Computed values

| Formula | Space group | Theory | Remark | Result | experiment |
|---|---|---|---|---|---|
| SbAuNiSn | P3m1 | DFT-PBEsol | - | resistivity times mean free path, ρλ (mean over directions) 11.36 10⁻¹⁶ Ω m²; resistivity times mean free path, ρλ (in the basal plane) 9.872 10⁻¹⁶ Ω m²; resistivity times mean free path, ρλ (along c) 16.24 10⁻¹⁶ Ω m²; Poisson's ratio (Hill average) 0.343; longitudinal speed of sound in a polycrystal 3.887 km/s; transverse speed of sound in a polycrystal 1.901 km/s | - |
| Ti$_3$GeN$_4$O$_2$ | P1 | DFT (r2SCAN) | - | density 3.189 g/cm³; mean distance to the nearest neighbour 1.816 Å; lattice constant a 5.340 Å; lattice constant b 5.790 Å; lattice constant c 5.818 Å; mean distance from Ge to its 4 nearest neighbours 1.817 Å | - |
| ZrSHCl | R3m | r²SCAN+rVV10 | doubtful: it includes the strain energy of another functional's geometry | formation energy -1.60 eV per atom | - |
| magnesium germanide | P4/nmm | MACE-MPA-0 (machine-learned potential) | - | formation energy -0.18 eV per atom | Mg2Ge (Fm-3m): formation enthalpy -27.53 kcal/mol (298 K) |
| La$_2$Ti$_4$PdRh$_3$ | Amm2 | DFT (r2SCAN) | - | formation energy -0.65 eV per atom | - |
| Te$_4$As$_3$PSe$_2$ | Cm | SCAN+rVV10 | doubtful: the cell and its end members may not have kept one structure | energy of mixing from Te2As2Se and Te2P2Se in the R-3m structure 0.795 meV/atom | - |
| Li$_2$LuAlO$_4$ | I$\bar{4}$2m | HSE03 | - | calculated smallest direct gap 6.408 eV | - |
| TaIrSn | F-43m | DFT (r2SCAN) | - | mean electron effective mass 0.29 electron masses | - |